Calculated properties

formula; space group; system; method; remark; result; lab value
trigonal Cu9Co2Sb; P-3m1; -; DFT-PBEsol; not the ground state; atomic volume 12 Å³ per atom; -
orthorhombic Sc3InO2; Pmmn; neutral native scandium interstitial, relative to the pure elements, supercell of 24 atoms; MACE-MPA-0 (machine-learned potential); -; energy of formation 3.5 eV; -
tetragonal Pb4CdS3Se2; I4mm; (100) facet, 4.2-Å-thick slab; WC; -; computed lowest direct band-gap energy E_dir 1.757 eV; -
rhombohedral ZnSnO3; R32; -; WC; doubtful: it includes the strain energy of another functional's geometry; ΔHf -1.6 eV/atom; -
tetragonal CrIr2Rh; I4/mmm; (100) facet, 7.5-Å-thick slab; DFT-PBEsol; -; electron work function 5.2 eV; -
tetragonal La4PdZn; P4/mcc; (101) facet, 7.0-Å-thick slab; DFT-PBEsol; -; density of states N(E) averaged over approximately EF ± 0.2 eV 1.376 states/eV per atom; -
CdO; Fm-3m; (001) surface, 7.1 Å film; DFT (LDA); doubtful: it includes the strain energy of another functional's geometry; specific surface energy 0.9 J m⁻²; CdO (Fm-3m): mean surface energy 0.5 J/m² (rough surface enthalpy from heat of dissolution of powder, heat of solution calorimetry)
Bi3SbS2Te4; Pm; -; PET-OMAD-S+D3(BJ) (machine-learned potential); without LO-TO splitting; maximum zone-center phonon frequency (no LO-TO splitting) 223 cm-1; -
orthorhombic PtAu5Cu6; Immm; (001) facet, 17.7-Å-thick slab; r2SCAN+SOC; -; electron work function 4.9 eV; -
Zr4RuPd; P4/mmm; neutral Pd vacancy, 24-atom cell; HSE03; -; density of states N(E) averaged over approximately EF ± 0.4 eV 0.706 states/eV per atom; -
TiS2; I41/amd; Nb substituting for Ti, 1 in 8; DFT-r2SCAN; -; computed E_LUMO − E_HOMO 0.000 eV; -
YbCu2; P63/mmc; neutral Cu vacancy (site 1 of 2), 36-atom cell, Yb-rich; DFT-r2SCAN; doubtful; energy of formation 1.0 eV; -
Ga3BP4; Amm2; neutral P interstitial, 32-atom cell; PBEsol+D3; doubtful: the moment doesn't fit the electron count, so bands are partly filled on this k-mesh; "total spin magnetic moment of the cell 0.550 μB; max. atomic spin moment ms 0.070 μB"; -
Ti5Se4; I4/m; -; vdW-DF-C09; -; density of states N(E) averaged over approximately EF ± 0.4 eV 0.784 states/eV per atom; -
monoclinic CoPtAl2; P21; -; DFT-PBEsol; -; atomic volume 13 Å³ per atom; -
tetragonal Sc5RuAl4; P4/mmm; (110) facet, 7.0-Å-thick slab; DFT-r2SCAN; -; density of states N(E) averaged over approximately EF ± 0.2 eV 0.811 states/eV per atom; -
tetragonal Mn3Fe3Pt2Ni2; P4mm; aluminum dopant on an iron site (next to 8 Fe and 4 Mn), with 16.7% aluminum; DFT-PBEsol; -; "density of states N(E) averaged over approximately EF ± 0.4 eV 0.931 states/eV per atom; spin polarization near the Fermi level -6.25 %; total spin magnetic moment of the cell 34.84 μB; max. atomic spin moment ms 3.417 μB"; -
BaSeS; Cmcm; -; rev-vdW-DF2; -; ΔHf -1.5 eV/atom; -
monoclinic In8Sn3; C2/m; (100) facet, 10.2-Å-thick slab; HSE12; -; density of states N(E) averaged over approximately EF ± 0.2 eV 0.316 states/eV per atom; -
hexagonal Sc3Pd2In3; P-62m; (10-10) facet, 12.8-Å-thick slab; DFT-HSE06; doubtful: it includes the strain energy of another functional's geometry; specific surface energy 1.5 J m⁻²; -
monoclinic NbVO5; P21/m; (010) facet, 7.4-Å-thick slab; DFT-HSE06; -; valence band maximum below the vacuum level 8.0 eV; -
orthorhombic MgLa2; Cmcm; (001) facet, 14.3-Å-thick slab; DFT-r2SCAN; doubtful: the cells may differ in a second way, such as a distortion that only some of them made, so their differences needn't come from the stated change; separation of the film's two opposite outermost atomic planes 11.87 Å; -
monoclinic Zr3TiB2; Cm; -; DFT-r2SCAN; -; "Zr–neighbour distance averaged over the 3 closest atoms 2.537 Å; Ti–neighbour distance averaged over the 3 closest atoms 2.373 Å"; -
trigonal Ba3P2O2Se6; P-3m1; -; MACE-MPA-0 (machine-learned potential); -; ΔHf -1.5 eV/atom; -